Q: What does SOGGA give for a Ti₂Pd₂In(100) slab in #127 (7.4 Å thin film) (remark: doubtful: it includes the strain energy of another functional's geometry)?
A: The surface energy σ is 2.02 J m-2.

Task: estimate the r2SCAN meta-GGA result for a Sr dopant on a Ba site (8-fold site) in Ba₂Zr₂O₅ in #123 (1 out of 8).
Answer: lattice parameter a 4.201 Å, c 8.225 Å, average distance from the impurity site to the 8 nearest atoms 2.844 Å and relative change in volume per atom -1.161 %

Q: What does r2SCAN meta-GGA give for TaCo in Cmcm?
A: The atomic volume is 13.9 A^3/atom.

Task: estimate the GGA-PBEsol result for Zr3TaWC5 in R3m.
Answer: near-Fermi-level density of states (DOS, window half-width ≈ 0.4 eV) 0.276 states/eV per atom

Q: What does PET-OMat-S (machine-learned potential) give for MoMn₂B₄ in #71?
A: The enthalpy of formation is -0.47 eV atom⁻¹.

Q: What does HSE06+D3(BJ) give for an I dopant on a S site (site 1 of 2) in 4Hb-tantalum disulfide in #194 (1 out of 24)?
A: The substitution energy is 0.98 eV.

Q: What does r2SCAN meta-GGA give for a neutral Y vacancy in Y2Co2Ga in P4/mbm (30-atom cell)?
A: The near-Fermi-level density of states (DOS, window half-width ≈ 0.4 eV) is 0.730 states/eV per atom, the spin polarization around the Fermi energy is -27.91 %, the net spin magnetisation per cell is 13.98 μ_B and the max. atomic spin moment ms is 1.737 μ_B.

Task: estimate the r2SCAN meta-GGA result for Ta4V3C7 in R-3m.
Answer: near-Fermi-level density of states (DOS, window half-width ≈ 0.4 eV) 0.435 states/eV per atom

Task: estimate the HSE06 hybrid DFT result for a Ti₂Se(100) slab in #12 (6.9 Å thin film).
Answer: calculated band gap 0.00 eV

Task: estimate the HSE06 hybrid DFT result for Cd substituting for In (site 1 of 5) in Au4In5Sn3 in R3m (20% Cd).
Answer: near-Fermi-level density of states (DOS, window half-width ≈ 0.4 eV) 0.291 states/eV per atom

Task: estimate the HISS+SOC result for Cd₄AtCl₇ in #1 (remark: doubtful: it includes the strain energy of another functional's geometry).
Answer: enthalpy of mixing ΔH_mix from the I4̄2d end members CdAt₂ and CdCl₂ 4.342 meV/atom

Q: What does PBEsol+DMFT give for VMnRuZn in F-43m?
A: The calculated band gap is 0.00 eV.

Q: What does DFT-LDA give for a C dopant on a N site in Ga₄NP₂As in #8 (1 out of 4)?
A: The calculated energy gap between occupied and unoccupied states is 0.000 eV.

Task: estimate the TM result for a neutral C interstitial defect in LaRu in #194 (calculated in a cell of 32 atoms) (remark: doubtful).
Answer: near-Fermi-level density of states (DOS, window half-width ≈ 0.4 eV) 0.629 states/eV per atom

Task: estimate the MACE-MPA-0 (machine-learned potential) result for a WCoGe(101̄0) slab in #189 (15.6 Å thin film).
Answer: surface energy σ 2.31 J m-2

Q: What does r²SCAN+SOC give for an Ir₂PdSi₂(100) slab in #127 (17.5 Å thin film)?
A: The near-Fermi-level density of states (DOS, window half-width ≈ 0.2 eV) is 0.396 states/eV per atom.

Task: estimate the DSH result for a Mo dopant on a W site in Mg₃WO₆ in #14 (1 out of 4).
Answer: calculated maximum bandgap in the neighbourhood of the Fermi energy 5.282 eV and calculated energy gap between occupied and unoccupied states 5.282 eV

Task: estimate the GGA-PBEsol result for Nb₅Pt in #2.
Answer: atomic volume 17.1 A^3/atom

Q: What does HSE06 hybrid DFT give for Zr₃Se₂ in #139?
A: The calculated band gap is 0.00 eV.

Task: estimate the TM result for a neutral Fe vacancy in TiMnFe4 in F-43m (24-atom cell, from the pure elements) (remark: doubtful: it includes the strain energy of another functional's geometry).
Answer: energy of formation 2.53 eV

Task: estimate the DFT-LDA result for an As dopant on an O site (4-fold site) in orthorhombic calcium zirconate in #62 (1 out of 24).
Answer: net spin magnetisation per cell 1 μ_B and max. atomic spin moment ms 0.332 μ_B

Task: estimate the vdW-DF2 result for a neutral Ga vacancy defect (site 2 of 7) in Ga₇P₃AsSb₃ in #1 (42-atom supercell, referenced to the pure elements) (remark: doubtful: it includes the strain energy of another functional's geometry).
Answer: energy of formation 0.91 eV

Task: estimate the r²SCAN+D3(BJ) result for a Sr₂CuGe₂O₇(100) slab in #113 (4.1 Å thin film).
Answer: magnetization M 0.08 Bohr magnetons per atom

Task: estimate the TASK result for an isolated sheet of HfZrTaS₆ in #8 (2-layer-thick film) (remark: doubtful).
Answer: WF 5.07 eV